DFT results

Crystal; Symmetry; System; Functional; Remark; Result
Ti5ZrN6; No. 123; neutral interstitial N, 48-atom cell; PBEsol; -; density of states within about 0.4 eV of the Fermi level 0.386 states/eV per atom
Ga4Au2Sc3; No. 12; Ge on the Ga site (next to 1 Au and 2 Ga), 1 in 16; r2SCAN; -; density of states within about 0.4 eV of the Fermi level 0.431 states/eV per atom
VMo2WSe8; No. 25; neutral interstitial W, 24-atom cell; r2SCAN+rVV10; -; "density of states within about 0.4 eV of the Fermi level 0.222 states/eV per atom; spin polarisation near the Fermi level 39.71 %; net spin moment of the cell 4.032 μB; largest spin moment on one atom 2.091 μB"
Mo8W3Ta; No. 71; -; HSE06; -; density of states within about 0.4 eV of the Fermi level 0.394 states/eV per atom
TiZr2HfN4; No. 12; neutral missing N atom (next to 1 Hf, 2 Ti and 3 Zr), 32-atom cell; optPBE-vdW; -; density of states within about 0.4 eV of the Fermi level 0.391 states/eV per atom
rock-salt indium phosphide; -; Hf on the In site, 25% Hf; LDA; -; density of states within about 0.4 eV of the Fermi level 0.300 states/eV per atom
L12 SnPt3; -; -; HSE12s; -; density of states within about 0.4 eV of the Fermi level 0.243 states/eV per atom
La8Ge3Se5; R-3m; neutral Ge vacancy, 32-atom cell; HSE06; -; density of states within about 0.4 eV of the Fermi level 0.327 states/eV per atom
AuEuAs; No. 194; P on the As site, 1 in 8; r2SCAN; -; "density of states within about 0.4 eV of the Fermi level 1.542 states/eV per atom; spin polarisation near the Fermi level 96.38 %; net spin moment of the cell 55.9 μB; largest spin moment on one atom 6.909 μB"
In2Zn; No. 225; Tl on the In site, 1 in 16; PBEsol; doubtful; density of states within about 0.4 eV of the Fermi level 0.320 states/eV per atom
Ca2AgIn5; I4/mmm; neutral Ca vacancy, 32-atom cell; r2SCAN; -; density of states within about 0.4 eV of the Fermi level 0.455 states/eV per atom
ZnRu2La2; No. 12; -; PBEsol; -; density of states within about 0.4 eV of the Fermi level 0.735 states/eV per atom
MgLaGa2Al; I-4m2; -; TM; -; density of states within about 0.4 eV of the Fermi level 0.430 states/eV per atom
alpha′-Ag3In; Pm-3m; Si substituting for In, 1 in 8; HSE06; doubtful; density of states within about 0.4 eV of the Fermi level 0.288 states/eV per atom
titanium monosulfide; No. 187; O on the S site, 1 in 18; PBEsol; -; density of states within about 0.4 eV of the Fermi level 0.311 states/eV per atom
WTa4Te10; No. 8; neutral missing Te atom (site 10 of 10), 45-atom cell; rVV10; -; density of states within about 0.4 eV of the Fermi level 0.742 states/eV per atom